With WC, we obtain for the H$_{\mathrm{i}}^{0}$ defect in Ba1 Cu1 Si1 in P4/nmm (24-atom cell) a mean density of states in a window of roughly ±0.4 eV centred on E$_F$ of 0.541 states/eV per atom.